Computed values

DFT (PBEsol) predicts that a two-dimensional (2D) nanosheet of AsSbI6 has an EA of 4.0 eV.
DFT (PBEsol) predicts that a two-dimensional (2D) nanosheet of In2GaSb3S9 (remark: doubtful) has an EA of 4.6 eV.
PBE0@PBE gives a two-dimensional (2D) nanosheet of HfZrN2I2 (remark: doubtful) an EA of 3.2 eV.
MS2 gives a sheet of InGaSSe (-1% biaxial strain in its plane) (remark: doubtful) an EA of 4.1 eV.
PBE+rVV10L gives a two-dimensional (2D) nanosheet of SnSSe (+1.6% biaxial strain in its plane) (remark: doubtful) an EA of 5.5 eV.
DFT (PBEsol) predicts that a sheet of YTe2I2 has an EA of 4.5 eV.
revPBE+SOC gives a two-dimensional (2D) nanosheet of InTe (+0.5% uniaxial strain in its plane, at right angles to a shortest lattice vector) an EA of 3.9 eV.
DFT (PBE) predicts that a two-dimensional (2D) nanosheet of ordered SnS0.5Se0.5 (remark: doubtful) has an EA of 3.4 eV.
HSE06@PBE gives a two-dimensional (2D) nanosheet of Sn2Si4As3P3 an EA of 3.6 eV.
HSE06@PBE gives a two-dimensional (2D) nanosheet of BiInSe3 an EA of 4.9 eV.
hybrid DFT (HSE06) predicts that a sheet of Ge2SSe (+1% biaxial strain in its plane) has an EA of 3.1 eV.
HSE06@PBE gives a sheet of SnSb2Se2Te2 (remark: doubtful) an EA of 4.2 eV.
revPBE+D3(BJ) gives a two-dimensional (2D) nanosheet of Bi2Te3 an EA of 4.2 eV.
PBE+D3(BJ) gives a two-dimensional (2D) nanosheet of Zn2PBr (remark: doubtful) an EA of 3.7 eV.
PBE+SOC gives a two-dimensional (2D) nanosheet of ZrSe2 an EA of 5.2 eV.
PBE+U gives a two-dimensional (2D) nanosheet of VSSe (-1% biaxial strain in its plane) (remark: doubtful) an EA of 6.2 eV.
DFT (PBE) predicts that a two-dimensional (2D) nanosheet of MoS2 (+1.6% uniaxial strain in its plane, at right angles to a shortest lattice vector) has an EA of 4.4 eV.
DFT (PBE) predicts that a two-dimensional (2D) nanosheet of HfPtSe4 has an EA of 4.9 eV.
HSE03 gives a sheet of WMoSe4 (+4% biaxial strain in its plane) an EA of 4.3 eV.
revPBE+SOC predicts that a two-dimensional (2D) nanosheet of SbP (remark: doubtful) has an EA of 3.7 eV.
rev-vdW-DF2 predicts that a two-dimensional (2D) nanosheet of ordered WSe0.5Te1.5 (+3% uniaxial strain in its plane, at right angles to a shortest lattice vector) (remark: doubtful) has an EA of 3.7 eV.
optB88-vdW gives a two-dimensional (2D) nanosheet of ordered W0.5Mo0.5S2 (+4% biaxial strain in its plane) an EA of 5.0 eV.
DFT (PBEsol) predicts that a two-dimensional (2D) nanosheet of ScTeCl (+3.6% uniaxial strain in its plane, at right angles to a shortest lattice vector) has an EA of 4.9 eV.
HSE06@PBE predicts that a two-dimensional (2D) nanosheet of GeSb2SeTe3 (+0.5% biaxial strain in its plane) (remark: doubtful) has an EA of 4.3 eV.